DFT results

DFT-PBEsol gives ZrPdGe2 [P4/nmm] (on the lattice of ZrAuGe2) a ρph(300 K) in the ab plane of 37.50 micro-ohm cm, a phonon resistivity ρph parallel to c at T = 300 K of 57.74 micro-ohm cm, a λ of 0.443 and a mean free path of electrons at 300 K of 4.802 nm.
DFT-r2SCAN predicts that TiAlN2 [I41/amd] has a ρph(300 K) in the ab plane of 13.81 micro-ohm cm, a phonon resistivity ρph parallel to c at T = 300 K of 52.37 micro-ohm cm, a λ of 0.481 and a mean free path of electrons at 300 K of 9.446 nm.
DFT-r2SCAN gives Ca2Cu3Sb [R-3m] (lattice fixed to that of Ca2Pd3Sb) (remark: doubtful) a ρph(300 K) in the ab plane of 80.96 micro-ohm cm, a phonon resistivity ρph parallel to c at T = 300 K of 43.14 micro-ohm cm, a λ of 0.872 and a mean free path of electrons at 300 K of 2.800 nm.
DFT-r2SCAN gives TaNb2Ti2N5 [P3m1] (lattice fixed to that of TaNb2V2N5) a ρph(300 K) in the ab plane of 35.69 micro-ohm cm, a phonon resistivity ρph parallel to c at T = 300 K of 186.7 micro-ohm cm, a λ of 0.496 and a mean free path of electrons at 300 K of 5.026 nm.
DFT-r2SCAN predicts that SrMgPd2Zn [I-4m2] has a ρph(300 K) in the ab plane of 8.659 micro-ohm cm, a phonon resistivity ρph parallel to c at T = 300 K of 12.11 micro-ohm cm, a λ of 0.201 and a mean free path of electrons at 300 K of 18.09 nm.
DFT-r2SCAN predicts that BaMg2AgSi [I4mm] has a ρph(300 K) in the ab plane of 23.88 micro-ohm cm, a phonon resistivity ρph parallel to c at T = 300 K of 20.92 micro-ohm cm, a λ of 0.294 and a mean free path of electrons at 300 K of 8.888 nm.
DFT-r2SCAN gives Ta6CN5 [P-31m] a ρph(300 K) in the ab plane of 36.73 micro-ohm cm, a phonon resistivity ρph parallel to c at T = 300 K of 19.49 micro-ohm cm, a λ of 0.360 and a mean free path of electrons at 300 K of 7.223 nm.
DFT-r2SCAN predicts that AgInSn [P42/mmc] has a ρph(300 K) in the ab plane of 13.63 micro-ohm cm, a phonon resistivity ρph parallel to c at T = 300 K of 15.50 micro-ohm cm, a λ of 0.691 and a mean free path of electrons at 300 K of 7.941 nm.
DFT-r2SCAN predicts that TiCoAl [I4mm] (-1.5% uniaxial strain along [001]) has a ρph(300 K) in the ab plane of 60.47 micro-ohm cm, a phonon resistivity ρph parallel to c at T = 300 K of 42.52 micro-ohm cm, a λ of 0.640 and a mean free path of electrons at 300 K of 3.159 nm.
DFT-PBEsol predicts that rock-salt TiN [Fm-3m] (+1.5% biaxial strain in the (001) plane) has a ρph(300 K) in the ab plane of 17.90 micro-ohm cm, a phonon resistivity ρph parallel to c at T = 300 K of 13.88 micro-ohm cm, a λ of 0.735 and a mean free path of electrons at 300 K of 3.832 nm. Measurements on unstrained TiN (Fm-3m) find a resistivity of 25 μΩ cm (bulk). Measurements on unstrained TiN (rock-salt, Fm-3m) find a resistivity of 25 μΩ cm.
DFT-PBEsol gives Zr3AlC2 MAX phase a ρph(300 K) in the ab plane of 19.27 micro-ohm cm, a phonon resistivity ρph parallel to c at T = 300 K of 101.0 micro-ohm cm, a λ of 0.312 and a mean free path of electrons at 300 K of 8.935 nm.
DFT-r2SCAN predicts that W2Nb3C5 [P-6m2] (lattice fixed to that of W2Mo3C5) has a ρph(300 K) in the ab plane of 23.67 micro-ohm cm, a phonon resistivity ρph parallel to c at T = 300 K of 88.28 micro-ohm cm, a λ of 0.699 and a mean free path of electrons at 300 K of 3.622 nm.
DFT-r2SCAN gives Ti3C2Ge MAX phase (under biaxial strain of -0.8% in the (0001) plane) a ρph(300 K) in the ab plane of 15.10 micro-ohm cm, a phonon resistivity ρph parallel to c at T = 300 K of 21.38 micro-ohm cm, a λ of 0.286 and a mean free path of electrons at 300 K of 10.06 nm. Measurements on unstrained Ti3C2Ge (P63/mmc) find a resistivity of 28.6 μΩ cm (ceramic).
DFT-PBEsol gives V2ZnN [R-3m] (lattice fixed to that of Ti2ZnN) a ρph(300 K) in the ab plane of 31.66 micro-ohm cm, a phonon resistivity ρph parallel to c at T = 300 K of 22.66 micro-ohm cm, a λ of 0.383 and a mean free path of electrons at 300 K of 4.638 nm.
DFT-PBEsol predicts that LaAl2B2 [P-3m1] has a ρph(300 K) in the ab plane of 20.07 micro-ohm cm, a phonon resistivity ρph parallel to c at T = 300 K of 19.53 micro-ohm cm, a λ of 0.374 and a mean free path of electrons at 300 K of 7.588 nm.
DFT-r2SCAN predicts that Ca2CuB [R3m] has a ρph(300 K) in the ab plane of 21.16 micro-ohm cm, a phonon resistivity ρph parallel to c at T = 300 K of 56.66 micro-ohm cm, a λ of 0.350 and a mean free path of electrons at 300 K of 8.139 nm.
DFT-r2SCAN predicts that TiWInC [P-6m2] has a ρph(300 K) in the ab plane of 39.27 micro-ohm cm, a phonon resistivity ρph parallel to c at T = 300 K of 66.46 micro-ohm cm, a λ of 0.453 and a mean free path of electrons at 300 K of 3.913 nm.
DFT-r2SCAN predicts that NbRh2Al [P4/mmm] (lattice fixed to that of MoRh2Al) has a ρph(300 K) in the ab plane of 10.04 micro-ohm cm, a phonon resistivity ρph parallel to c at T = 300 K of 8.399 micro-ohm cm, a λ of 0.514 and a mean free path of electrons at 300 K of 12.74 nm.
DFT-r2SCAN predicts that CdNi2Ga [P4/mmm] has a ρph(300 K) in the ab plane of 8.954 micro-ohm cm, a phonon resistivity ρph parallel to c at T = 300 K of 8.029 micro-ohm cm, a λ of 0.287 and a mean free path of electrons at 300 K of 11.51 nm.
DFT-PBEsol predicts that Sc3CoAl3Sn2 [P-62m] (on the lattice of Sc3CoAl3Ge2) has a ρph(300 K) in the ab plane of 23.42 micro-ohm cm, a phonon resistivity ρph parallel to c at T = 300 K of 22.70 micro-ohm cm, a λ of 0.172 and a mean free path of electrons at 300 K of 11.17 nm.
DFT-r2SCAN predicts that Ta3Cu2 [I4/mmm] has a ρph(300 K) in the ab plane of 18.34 micro-ohm cm, a phonon resistivity ρph parallel to c at T = 300 K of 56.56 micro-ohm cm, a λ of 0.428 and a mean free path of electrons at 300 K of 5.516 nm.
DFT-PBEsol predicts that Ti3ZnGa3Ge2 [P-62m] (remark: doubtful) has a ρph(300 K) in the ab plane of 75.86 micro-ohm cm, a phonon resistivity ρph parallel to c at T = 300 K of 91.43 micro-ohm cm, a λ of 0.327 and a mean free path of electrons at 300 K of 3.901 nm.
DFT-r2SCAN gives TaCuGe [P4/nmm] a ρph(300 K) in the ab plane of 38.94 micro-ohm cm, a phonon resistivity ρph parallel to c at T = 300 K of 28.32 micro-ohm cm, a λ of 0.329 and a mean free path of electrons at 300 K of 12.92 nm.
DFT-r2SCAN gives NiIr5 [P-6m2] (lattice fixed to that of NiCu5) a ρph(300 K) in the ab plane of 5.478 micro-ohm cm, a phonon resistivity ρph parallel to c at T = 300 K of 6.805 micro-ohm cm, a λ of 0.375 and a mean free path of electrons at 300 K of 8.634 nm.
DFT-PBEsol gives Ru2Ni [P-3m1] (under biaxial strain of +0.8% in the (0001) plane) a ρph(300 K) in the ab plane of 13.66 micro-ohm cm, a phonon resistivity ρph parallel to c at T = 300 K of 21.86 micro-ohm cm, a λ of 0.701 and a mean free path of electrons at 300 K of 3.333 nm.
DFT-r2SCAN gives ZnZr6Sn [P-6m2] (remark: doubtful) a ρph(300 K) in the ab plane of 98.44 micro-ohm cm, a phonon resistivity ρph parallel to c at T = 300 K of 52.84 micro-ohm cm, a λ of 0.251 and a mean free path of electrons at 300 K of 6.538 nm.
DFT-r2SCAN predicts that La3CuN3 [P4/mmm] has a ρph(300 K) in the ab plane of 21.08 micro-ohm cm, a phonon resistivity ρph parallel to c at T = 300 K of 58.85 micro-ohm cm, a λ of 0.266 and a mean free path of electrons at 300 K of 10.88 nm.
DFT-r2SCAN predicts that SrZrCu2Zn2 [P-3m1] (lattice fixed to that of SrZrPt2Zn2) has a ρph(300 K) in the ab plane of 28.44 micro-ohm cm, a phonon resistivity ρph parallel to c at T = 300 K of 199.3 micro-ohm cm, a λ of 0.611 and a mean free path of electrons at 300 K of 3.865 nm.
DFT-r2SCAN gives TaPtCoAl [P4mm] a ρph(300 K) in the ab plane of 16.28 micro-ohm cm, a phonon resistivity ρph parallel to c at T = 300 K of 12.37 micro-ohm cm, a λ of 0.216 and a mean free path of electrons at 300 K of 12.18 nm.
DFT-r2SCAN predicts that Y4Rh3Pd [P4/mmm] has a ρph(300 K) in the ab plane of 10.07 micro-ohm cm, a phonon resistivity ρph parallel to c at T = 300 K of 7.626 micro-ohm cm, a λ of 0.159 and a mean free path of electrons at 300 K of 17.89 nm.
DFT-r2SCAN predicts that Pd3In [P63/mmc] has a ρph(300 K) in the ab plane of 14.58 micro-ohm cm, a phonon resistivity ρph parallel to c at T = 300 K of 10.30 micro-ohm cm, a λ of 0.177 and a mean free path of electrons at 300 K of 14.39 nm.
DFT-r2SCAN gives W5Mo [P-3m1] (lattice fixed to that of Ta5Mo) a ρph(300 K) in the ab plane of 8.650 micro-ohm cm, a phonon resistivity ρph parallel to c at T = 300 K of 8.701 micro-ohm cm, a λ of 0.333 and a mean free path of electrons at 300 K of 12.61 nm.